{"compound": "K5Na(IO3)6", "space_group": "P1", "method": "r2SCAN", "volume [Å³/atom]": 17.5}